Simulation summary

1. Sr<sub>2</sub>Al<sub>2</sub>O<sub>5</sub> (Ima2, no. 46), oxygen vacancy defect, 8c lattice site at (0.01, 0.75, 0.25) in reduced coordinates: r2SCAN with HSE06 band edges (remark: further charges may be stable) number of unpaired electrons in the +2 charge state 0.00, number of unpaired electrons in the +1 charge state 1, number of unpaired electrons in the 0 charge state 0.00
2. Zn<sub>5</sub>Se<sub>4</sub>S (R3m, no. 160), selenium interstitial: r2SCAN with HSE06 band edges number of unpaired electrons in the +1 charge state 1, number of unpaired electrons in the 0 charge state 0.00
3. delafossite AgInO2 (R-3m), Ag vacancy: r2SCAN with HSE06 band edges number of unpaired electrons in the 0 charge state 1, number of unpaired electrons in the -1 charge state 0.00
4. Sr<sub>6</sub>TiO<sub>8</sub> (Fm-3m, no. 225), chlorine atom occupying an oxygen lattice site, at (0.2, 0, 0) on a 24e lattice site: r2SCAN with HSE06 band edges (remark: further charges may be stable) number of unpaired electrons in the +1 charge state 0.00, number of unpaired electrons in the 0 charge state 1
5. 4M-YSeF, yttrium interstitial: r2SCAN with HSE06 band edges number of unpaired electrons in the +3 charge state 0.00, number of unpaired electrons in the +2 charge state 1, number of unpaired electrons in the +1 charge state 2, number of unpaired electrons in the -2 charge state 1
6. Ca2TiO4 (Pnma), La on Ca's site, site 4c at 0.22 0.25 0.49: r2SCAN with HSE06 band edges (remark: further charges may be stable) number of unpaired electrons in the +1 charge state 0.00, number of unpaired electrons in the 0 charge state 1
7. orthorhombic BeSiN<sub>2</sub> (Pna2<sub>1</sub>, no. 33), antisite silicon on the nitrogen sublattice, 4a site at (0.08, 0.62, 0.37): r2SCAN with HSE06 band edges (remark: further charges may be stable) number of unpaired electrons in the +3 charge state 0.00, number of unpaired electrons in the +2 charge state 1, number of unpaired electrons in the +1 charge state 0.00, number of unpaired electrons in the 0 charge state 1, number of unpaired electrons in the -1 charge state 0.00
8. Ba<sub>3</sub>CdTa<sub>2</sub>O<sub>9</sub> (P-3m1, no. 164), tungsten atom occupying a tantalum lattice site: r2SCAN with HSE06 band edges (remark: further charges may be stable) number of unpaired electrons in the +1 charge state 0.00, number of unpaired electrons in the 0 charge state 1, number of unpaired electrons in the -1 charge state 2, number of unpaired electrons in the -2 charge state 3